First-principles data

[DD-PBE0 on HSE06 geometries] monoclinic HfO2 (P21/c), Sc on Hf's site next to W on Hf's site, charge 0, spin 1/2, about C1 symmetry, nucleus: Sc with 7 O at 2.05 to 2.31 Å, part of the defect, 3.26 Å from the atom with the most spin (remark: not checked against measurements): eQV_zz/h at the ⁴⁵Sc nucleus = -12.9 MHz
[DFT-HSE06] ordered Hf0.5Zr0.5O2 (Pc), Si_Hf-Sc_Hf pair, polar orthorhombic phase, Hf and Zr in alternate (001) planes, charge 0, spin 1/2, about C1 symmetry, nucleus: Sc with 7 O at 2.04 to 2.80 Å, part of the defect, 2.8 Å from the atom with the most spin (remark: not checked against measurements; a lower, rearranged state exists): eQV_zz/h at the ⁴⁵Sc nucleus = -20.8 MHz, nuclear quadrupole coupling asymmetry η = 0.56